Computed values

Task: estimate the DFT-HSE06 result for interstitial Ni in monoclinic hafnium dioxide (total magnetization (μB): 1 for q = +1, 0 for q = 0) (remark: a lower electronic state was found; such values missed their lab check).
Answer: relaxation energy (charge +1, from the geometry of charge 0) 1.73 eV and relaxation energy (charge 0, from the geometry of charge +1) 2.02 eV

Task: estimate the DFT-HSE06 result for antisite As on the Ga sublattice neighboring a missing Ga atom in cubic gallium(III) arsenide (total magnetization (μB): 0 for q = -1, 1 for q = -2) (remark: such values missed their lab check).
Answer: relaxation energy (charge -1, from the geometry of charge -2) 0.16 eV, Huang Rhys factor (charge -1, from the geometry of charge -2) 9.2, effective phonon energy (charge -1, along the -1/-2 configuration coordinate) 17 meV, relaxation energy (charge -2, from the geometry of charge -1) 0.15 eV, Huang Rhys factor (charge -2, from the geometry of charge -1) 9.1 and effective phonon energy (charge -2, along the -1/-2 configuration coordinate) 16 meV

Task: estimate the DD-r2SCAN result for N on O's site in θ-Al2O3 (C2/m) (on the O site with 3 Al neighbours at a mean 1.83 Å, net spin 0 μB at charge +3 and 1 μB at charge +2) (remark: it has rearranged away from the named sites; the same atoms are lower as another defect; a lower electronic state was found; such values missed their lab check).
Answer: relaxation energy (charge +3, from the geometry of charge +2) 2.20 eV and relaxation energy (charge +2, from the geometry of charge +3) 5.68 eV

Task: estimate the DFT-r2SCAN result for F on O's site in alpha-quartz GeO2 (P3121) (net spin 1 μB at charge 0 and 0 μB at charge -1, in a metastable form at charge 0) (remark: one charge is never the lowest (negative U); it has rearranged away from the named sites; such values missed their lab check).
Answer: relaxation energy (charge 0, from the geometry of charge -1) 2.04 eV

Q: What does HISS give for a Ga-for-Si substitution neighboring interstitial H in 4H-silicon carbide (P63mc, #186) (at the k site of Si, total magnetic moment 1 μ_B for q = -1 and 0 μ_B for q = -2) (remark: one charge is never the lowest (negative U); the pair isn't bound at some charges; such values missed their lab check)?
A: The relaxation energy (charge -1, from the geometry of charge -2) is 0.78 eV, the Huang Rhys factor (charge -1, from the geometry of charge -2) is 11, the effective phonon energy (charge -1, along the -1/-2 configuration coordinate) is 66 meV, the relaxation energy (charge -2, from the geometry of charge -1) is 0.92 eV, the Huang Rhys factor (charge -2, from the geometry of charge -1) is 12 and the effective phonon energy (charge -2, along the -1/-2 configuration coordinate) is 76 meV.

Q: What does DFT-HSE06 give for a C-for-Si substitution neighboring a missing O atom in alpha-quartz silicon dioxide (total magnetization (μB): 1 for q = -1, 0 for q = -2) (remark: it has rearranged away from the named sites; such values missed their lab check)?
A: The relaxation energy (charge -1, from the geometry of charge -2) is 1.35 eV, the Huang Rhys factor (charge -1, from the geometry of charge -2) is 41, the effective phonon energy (charge -1, along the -1/-2 configuration coordinate) is 27 meV, the relaxation energy (charge -2, from the geometry of charge -1) is 1.27 eV, the Huang Rhys factor (charge -2, from the geometry of charge -1) is 35 and the effective phonon energy (charge -2, along the -1/-2 configuration coordinate) is 29 meV.

Q: What does DFT-HSE06 give for a Mg-for-Zr substitution in monoclinic zirconium oxide (P21/c, #14) (total magnetization (μB): 0 for q = 0, 1 for q = -1) (remark: one charge is never the lowest (negative U); from an extrapolated curve; such values missed their lab check)?
A: The relaxation energy (charge 0, from the geometry of charge -1) is 2.81 eV and the relaxation energy (charge -1, from the geometry of charge 0) is 4.09 eV.

Task: estimate the DFT-r2SCAN result for an Ag-for-In substitution in bixbyite indium sesquioxide (In site with O coordination number 6 and average bond distance 2.18 Å, supercell moment 1 μB for charge +1, 0 μB for charge 0, metastable atomic arrangement for charge 0) (remark: a lower electronic state was found; such values missed their lab check).
Answer: relaxation energy (charge +1, from the geometry of charge 0) 0.69 eV, Huang Rhys factor (charge +1, from the geometry of charge 0) 18, effective phonon energy (charge +1, along the +1/0 configuration coordinate) 32 meV, relaxation energy (charge 0, from the geometry of charge +1) 0.79 eV, Huang Rhys factor (charge 0, from the geometry of charge +1) 22 and effective phonon energy (charge 0, along the +1/0 configuration coordinate) 29 meV

Q: What does DD-r2SCAN give for a Re-for-Ga substitution in β-gallia (Ga site with O coordination number 4 and average bond distance 1.84 Å, supercell moment 0 μB for charge +4, 1 μB for charge +3, metastable atomic arrangement for charge +3) (remark: such values missed their lab check)?
A: The relaxation energy (charge +4, from the geometry of charge +3) is 1.35 eV and the relaxation energy (charge +3, from the geometry of charge +4) is 1.73 eV.

Q: What does DFT-HSE06 give for Mn on Y's site in cubic Y2O3 (Ia-3) (on the Y site with 6 O neighbours at a mean 2.28 Å, net spin 4 μB at charge +2 and 3 μB at charge +1) (remark: the same atoms are lower as another defect; from an extrapolated curve; such values missed their lab check)?
A: The relaxation energy (charge +2, from the geometry of charge +1) is 1.00 eV and the Huang Rhys factor (charge +2, from the geometry of charge +1) is 27.

Task: estimate the DD-r2SCAN result for an Al-for-Ga substitution neighboring a missing Zn atom in monoclinic InGaZnO4 (IGZO) (P2/m, #10) (cation-ordered cell, M = 1 μB at charge -1, M = 0 μB at charge -2) (remark: one charge is never the lowest (negative U); such values missed their lab check).
Answer: relaxation energy (charge -1, from the geometry of charge -2) 1.08 eV, Huang Rhys factor (charge -1, from the geometry of charge -2) 40, effective phonon energy (charge -1, along the -1/-2 configuration coordinate) 23 meV, relaxation energy (charge -2, from the geometry of charge -1) 1.54 eV, Huang Rhys factor (charge -2, from the geometry of charge -1) 44 and effective phonon energy (charge -2, along the -1/-2 configuration coordinate) 32 meV

Task: estimate the DD-r2SCAN result for a Pt-for-Ti substitution in rutile (titania) (total magnetization (μB): 0 for q = 0, 1 for q = -1) (remark: depends on the cell's size; such values missed their lab check).
Answer: relaxation energy (charge 0, from the geometry of charge -1) 0.74 eV, Huang Rhys factor (charge 0, from the geometry of charge -1) 16, effective phonon energy (charge 0, along the 0/-1 configuration coordinate) 36 meV and effective phonon energy (charge -1, along the 0/-1 configuration coordinate) 29 meV